Fe1 O6 Pt1 Sr2 (space group C2/m) by DFT-HSE06 => calculated band gap 0.25 eV
P3 Tc2 (space group C2/m) by DFT-r2SCAN => lowest plasmon 23.12 eV, width of hyperbolic range 0.01 eV